Computed values

Sn₃Ti₂(0 1 0) surface in Cmce
functional: PET-MAD, on structures that it relaxed and DFT didn't
remark: on (010), next to Ti
barrier to splitting gaseous CH4 by a learned potential, which relaxed the structures: 0.91 eV
barrier to splitting adsorbed CH4 by a learned potential, which relaxed the structures: 1.22 eV
transition-state energy for splitting CH4 by a learned potential, which relaxed the structures: 0.91 eV
energy of CH4's fragments side by side by a learned potential, which relaxed the structures: 0.27 eV

AlMnTh(1 2 1) surface in Imma
functional: PET-MAD, on structures that it relaxed and DFT didn't
remark: on (121), next to Mn and Th
barrier to splitting gaseous CH4 by a learned potential, which relaxed the structures: 0.184 eV
barrier to splitting adsorbed CH4 by a learned potential, which relaxed the structures: 0.51 eV
transition-state energy for splitting CH4 by a learned potential, which relaxed the structures: 0.18 eV
energy of CH4's fragments side by side by a learned potential, which relaxed the structures: -0.91 eV

RhSe₂(1 0 1) surface in Pnma
functional: PET-MAD, on structures that it relaxed and DFT didn't
remark: on (101), C next to Rh, H to Rh and Se
barrier to splitting gaseous CH4 by a learned potential, which relaxed the structures: 0.98 eV
barrier to splitting adsorbed CH4 by a learned potential, which relaxed the structures: 1.19 eV
transition-state energy for splitting CH4 by a learned potential, which relaxed the structures: 0.98 eV